Calculated properties

At the r²SCAN+rVV10 level, wurtz-stannite AgCd₂GaSe₄ shows an electric field gradient Vzz at Ag of 2.04 ×10²¹ V/m², a silver electric field gradient (EFG) asymmetry parameter of 0.03, an electric field gradient Vzz at Cd of 1.59 ×10²¹ V/m², a cadmium electric field gradient (EFG) asymmetry parameter of 0.59, an electric field gradient Vzz at Ga of -0.36 ×10²¹ V/m² and a gallium electric field gradient (EFG) asymmetry parameter of 0.80.
According to r²SCAN, tetragonal Ag3 Ba1 La2 (P4/mmm) has a n(Ba 5p) per atom summed over filled states of 6.0, an occupied Ba 5p band center relative to the Fermi level of -14.34 eV, a n(La 5d) per atom summed over filled states of 2.4, an occupied La 5d band center relative to the Fermi level of -1.71 eV, a n(La 4f) per atom summed over filled states of 0.1 and an occupied La 4f band center relative to the Fermi level of -1.63 eV.
According to r²SCAN, monoclinic Ag1 Cu2 Zn8 (C2/m) has an imaginary part of the dielectric constant due to interband transitions at 0.5 eV of 43, an imaginary part of the dielectric constant due to interband transitions at 0.75 eV of 28, an imaginary part of the dielectric constant due to interband transitions at 1 eV of 19, an imaginary part of the dielectric constant due to interband transitions at 1.25 eV of 32, an imaginary part of the dielectric constant due to interband transitions at 1.5 eV of 30 and an imaginary part of the dielectric constant due to interband transitions at 2 eV of 20.
According to r²SCAN, cubic B1 Sc6 Sn2 (Fm-3m) has a reflectivity at 450 nm of 45 %, a reflectivity at 550 nm of 49 %, a reflectivity at 633 nm of 48 % and a reflectivity at 650 nm of 49 %.
According to r²SCAN, tetragonal Cu2 Si2 Th1 (I4/mmm) has an electric field gradient Vzz at Th of 6.42 ×10²¹ V/m², a thorium electric field gradient (EFG) asymmetry parameter of 0.00, a magnitude of e²qQ/h at the Th site of 483 MHz, a max. NQR freq. (Th) of 145 MHz, an electric field gradient Vzz at Cu of -1.77 ×10²¹ V/m² and a copper electric field gradient (EFG) asymmetry parameter of 0.00.
At the r²SCAN+U level, Pu2Cl3F2 (C2/m) shows a saturation magnetic polarisation Js of 0.78 T.
At the r²SCAN level, monoclinic Au2 Pd1 Sb4 (C2/m) shows a ratio of absorption cross-section to particle volume for a small sphere suspended in water at wavelengths of 400 to 700 nm of 13 μm²/μm³ and a ratio of absorption cross-section to particle volume for a small sphere suspended in water at wavelengths of 700 to 1350 nm of 3.0 μm²/μm³.
According to r²SCAN, high-pressure delta-vanadium pentoxide has an average V Bader charge of 2.34 e and an average O Bader charge of -0.94 e.
According to r²SCAN, tetragonal Hf1 Mn5 Ta4 (P4/mmm) has a nearest-neighbour Ta–Mn distance of 2.60 Å and a nearest-neighbour Hf–Mn distance of 2.72 Å.
According to r²SCAN, KSr2NbO5 (Immm) has a volume of 15.8 A^3/atom.
According to r²SCAN, rhombohedral Cs1 O8 P2 Tc1 (R-3) has an average atomic basin volume of cesium from Bader analysis of 38.2 Å3, an average atomic basin volume of technetium from Bader analysis of 9.6 Å3, an average atomic basin volume of phosphorus from Bader analysis of 2.9 Å3 and an average atomic basin volume of oxygen from Bader analysis of 16.0 Å3.
At the r²SCAN+rVV10 level, monoclinic Ba1 Te4 U1 (C2/m) shows an electric field gradient Vzz at Ba of -3.55 ×10²¹ V/m², a barium electric field gradient (EFG) asymmetry parameter of 0.97, a magnitude of e²qQ/h at the Ba site of 20.2 MHz and a max. NQR freq. (Ba) of 11.6 MHz.
According to r²SCAN, Fe2BeP (Fm-3m) has a reflectivity at 450 nm of 51 %, a reflectivity at 550 nm of 53 %, a reflectivity at 633 nm of 46 % and a reflectivity at 650 nm of 46 %.
At the r²SCAN level, Rh4Ir3Zn (C2/m) shows a second-order elastic constant C46 of 0.6 GPa.
According to r²SCAN, orthorhombic Ir2 La3 Mg1 (Ibam) has a bare plasma frequency ωpl of 2.52 eV, an rms electron group velocity at EF of 3.41 ×10⁵ m/s, a λ × ρ0 of 29.6 ×10⁻¹⁶ Ω m², a minimum plasma frequency of 2.06 eV, a max. plasma freq. of 3.07 eV and a ρλ along the most favorable axis of 22.7 ×10⁻¹⁶ Ω m².
According to r²SCAN, orthorhombic C4 Ga1 Nb6 (Cmcm) has an average Nb Bader charge of 1.42 e, an average Ga Bader charge of -1.09 e and an average C Bader charge of -1.85 e.
According to r²SCAN, rhombohedral Cu2 Pt1 Sc4 Zn1 (R-3m) has an unscreened Drude plasma energy of 3.99 eV, a minimum unscreened ħω_p over polarizations of 3.93 eV, a lowest plasmon energy of 13.37 eV, a −ε1/ε2 at 633 nm of 0.34, a solar absorptivity of the opaque material of 42 % and a visible light transmittance of a 10 nm film of 45 %.
According to r²SCAN, tetragonal Mg1 N1 Y2 Zr1 (P4/mmm) has a n(Y 4d) per atom summed over filled states of 2.1, an occupied Y 4d band center relative to the Fermi level of -1.50 eV, a n(Zr 4d) per atom summed over filled states of 2.9, an occupied Zr 4d band center relative to the Fermi level of -1.55 eV, a n(N 2p) per atom summed over filled states of 4.1 and an occupied N 2p band center relative to the Fermi level of -3.99 eV.
At the r²SCAN shifted to the HSE06 gap level, Pa2PuO7 (R-3m) shows an ordinary refractive index at 589 nm of 2.28 and a nc(589 nm) of 2.33.
At the r²SCAN level, SrCu3Ga2 (Cmcm) shows a n(Cu 3d) per atom summed over filled states of 9.7, an occupied Cu 3d band center relative to the Fermi level of -3.27 eV, a n(Ga 4s) per atom summed over filled states of 1.2, an occupied Ga 4s band center relative to the Fermi level of -6.98 eV, a n(Ga 4p) per atom summed over filled states of 2.9 and an occupied Ga 4p band center relative to the Fermi level of -3.26 eV.
At the r²SCAN level, LaNi2In (Pmma) shows a nearest-neighbour spacing d(Ni–Ni) of 2.55 Å, a nearest-neighbour Ni–In distance of 2.63 Å and a nearest-neighbour La–Ni distance of 2.70 Å.
At the r²SCAN shifted to the HSE06 gap level, monoclinic C1 Li3 O7 P1 Zn1 (P2₁) shows a threshold energy for direct absorption of 1 per micrometer of 7.34 eV, a computed blueshift of the absorption onset from the bandgap of 0.79 eV, a threshold energy for direct absorption of 10 per micrometer of 8.29 eV, an α at 589 nm (direct transitions only) of 0.00 per μm and a photovoltaic efficiency limit of a 0.5 μm film from direct optical transitions of 0.0 %.
At the r²SCAN level, hexagonal Bi2 Mg1 Sc6 (P-62m) shows an interband ε2 averaged over 800–2500 nm of 25.
At the r²SCAN level, monoclinic Mg1 Se8 Ta4 (C2/m) shows an average atomic basin volume of magnesium from Bader analysis of 6.2 Å3, an average atomic basin volume of tantalum from Bader analysis of 14.0 Å3 and an average atomic basin volume of selenium from Bader analysis of 28.3 Å3.